Computed values

Q: What does r2SCAN give for a (111) film of Y2FeGa6 (thickness: approx. 15 Å, indexing: ordered cell, substitution: Al for outermost Ga)?
A: The magnetic moment per atom is 0.26 Bohr magnetons per atom.

Q: What does HSEsol give for the (11-20) surface of KCrS2 (potassium chromium disulfide) in P-3m1, trigonal (film thickness 3.6 Å)?
A: The magnetic moment per atom is 0.75 Bohr magnetons per atom.

Q: What does HSE03 give for the (010) surface of Co6Ga5Ge in Cmmm, orthorhombic (film thickness 6.0 Å) (remark: doubtful)?
A: The magnetic moment per atom is 0.82 Bohr magnetons per atom.

Q: What does HSE06 give for BaCuF6 in R-3m, rhombohedral?
A: The magnetic moment per atom is 0.12 Bohr magnetons per atom.